{"compound": "ZrSn3Te8", "space_group": "P2/m", "method": "HSE06+D3(BJ)", "density of states within about 0.4 eV of the Fermi energy [states/eV per atom]": 0.401}
{"compound": "CaYAuAg", "space_group": "F-43m", "method": "DFT-PBEsol", "density of states within about 0.4 eV of the Fermi energy [states/eV per atom]": 0.650}
{"compound": "fluorite-type CoSi2", "space_group": "Fm-3m", "system": "Ir(Co), 1 in 8", "method": "r2SCAN+rVV10", "density of states within about 0.4 eV of the Fermi energy [states/eV per atom]": 0.331}
{"compound": "Y2IrNi", "space_group": "Fm-3m", "method": "r2SCAN+rVV10+SOC", "density of states within about 0.4 eV of the Fermi energy [states/eV per atom]": 0.534}
{"compound": "Sc8As4S3", "space_group": "C2/m", "system": "In(Sc) (next to 3 As and 2 S), 6.25% In", "method": "DFT-HSE06", "density of states within about 0.4 eV of the Fermi energy [states/eV per atom]": 0.316}
{"compound": "Au5AgGa", "space_group": "P4/mmm", "system": "V(Au)^0 (12-fold site), 28-atom cell", "method": "DFT-r2SCAN", "density of states within about 0.4 eV of the Fermi energy [states/eV per atom]": 0.298}
{"compound": "Ru3Co4Ag", "space_group": "P1", "method": "DFT-r2SCAN", "density of states within about 0.4 eV of the Fermi energy [states/eV per atom]": 0.981, "spin polarization near the Fermi level [%]": -26.96, "largest on-site spin moment [Bohr magnetons]": 1.974}
{"compound": "PtPd5As", "space_group": "P4/mmm", "system": "Ga(As), 1 in 4", "method": "DFT-PBEsol", "density of states within about 0.4 eV of the Fermi energy [states/eV per atom]": 0.903}
{"compound": "Co2HfSiGe", "space_group": "Cmcm", "method": "N12", "density of states within about 0.4 eV of the Fermi energy [states/eV per atom]": 0.617, "energy relative to the composition-weighted average of Co2HfSi2 and Co2HfGe2 in their I4/mmm forms [meV atom⁻¹]": 0.862}
{"compound": "HfTa2Nb5N8", "space_group": "P1", "system": "neutral N vacancy (site 2 of 8), 32-atom cell", "method": "SCAN+rVV10", "density of states within about 0.4 eV of the Fermi energy [states/eV per atom]": 0.263}
{"compound": "HfFeGe", "space_group": "P4/nmm", "system": "Hf(i)^0, 24-atom cell", "method": "optB88-vdW", "remark": "doubtful: the average over energy may be far from the value at the Fermi level itself, and can even change the other way", "density of states within about 0.4 eV of the Fermi energy [states/eV per atom]": 0.637}
{"compound": "HfZrPtTe6", "space_group": "P3m1", "system": "V(Te)^0 (site 4 of 6), 36-atom cell", "method": "HSE06+D3(BJ)", "density of states within about 0.4 eV of the Fermi energy [states/eV per atom]": 0.230}
{"compound": "D03-ordered Fe3Al", "system": "Sb(Al), 1 in 8", "method": "DFT-PBEsol", "density of states within about 0.4 eV of the Fermi energy [states/eV per atom]": 0.971, "spin polarization near the Fermi level [%]": -20.29, "largest on-site spin moment [Bohr magnetons]": 2.446}
{"compound": "Rb2MoBr5I", "space_group": "I4mm", "method": "DFT-PBEsol", "density of states within about 0.4 eV of the Fermi energy [states/eV per atom]": 0.397, "spin polarization near the Fermi level [%]": 98.36, "largest on-site spin moment [Bohr magnetons]": 1.534}
{"compound": "ordered Mg0.5Zn0.375Hg0.125F", "space_group": "R-3m", "method": "DFT-HSE06", "density of states within about 0.4 eV of the Fermi energy [states/eV per atom]": 0.112}
{"compound": "Cr2Ti3NbN6", "space_group": "P3m1", "system": "V(Ti)^0 (site 3 of 3), 48-atom cell", "method": "DFT-HSE06", "density of states within about 0.4 eV of the Fermi energy [states/eV per atom]": 0.204, "spin polarization near the Fermi level [%]": -21.90, "total spin moment m_s of the cell [Bohr magnetons]": 21.51, "largest on-site spin moment [Bohr magnetons]": 2.589}
{"compound": "CoCr2SSe3", "space_group": "P1", "system": "V(Se)^0 (site 2 of 3), 28-atom cell", "method": "DFT-r2SCAN", "density of states within about 0.4 eV of the Fermi energy [states/eV per atom]": 0.457, "spin polarization near the Fermi level [%]": -10.31, "total spin moment m_s of the cell [Bohr magnetons]": 1.124, "largest on-site spin moment [Bohr magnetons]": 2.895}
{"compound": "Sr2Ag3AlSn4", "space_group": "P-4m2", "system": "V(Ag)^0 (5-fold site), 30-atom cell", "method": "r2SCAN+rVV10+SOC", "density of states within about 0.4 eV of the Fermi energy [states/eV per atom]": 0.297}
{"compound": "AlBiS2", "space_group": "C2/m", "system": "Pb(Al), 1 in 8", "method": "r2SCAN+SOC", "remark": "doubtful", "density of states within about 0.4 eV of the Fermi energy [states/eV per atom]": 0.177}
{"compound": "Ti3Cu2O", "space_group": "P4132", "system": "V(Ti)^0, 24-atom cell", "method": "DFT-HSE06", "density of states within about 0.4 eV of the Fermi energy [states/eV per atom]": 0.619}
{"compound": "Eu4Zn7CuGa8", "space_group": "I-42m", "method": "DFT-r2SCAN", "remark": "not the ground state; doubtful", "density of states within about 0.4 eV of the Fermi energy [states/eV per atom]": 1.342}
{"compound": "Ir2NiGa", "space_group": "Fm-3m", "system": "Ru(Ir), 1 in 16", "method": "SCAN+rVV10", "remark": "doubtful: the cells may be in different spin or electronic states, so their differences needn't come from the stated change", "density of states within about 0.4 eV of the Fermi energy [states/eV per atom]": 0.557, "spin polarization near the Fermi level [%]": -31.94, "total spin moment m_s of the cell [Bohr magnetons]": 15.03, "largest on-site spin moment [Bohr magnetons]": 1.214}
{"compound": "Ir7NiGe4", "space_group": "C2/m", "method": "DFT (LDA)", "density of states within about 0.4 eV of the Fermi energy [states/eV per atom]": 0.620}
{"compound": "Ti5Pd", "space_group": "Cmmm", "system": "vanadium at the Ti position (site 2 of 3), 1 in 20", "method": "DFT-r2SCAN", "density of states within about 0.4 eV of the Fermi energy [states/eV per atom]": 1.292}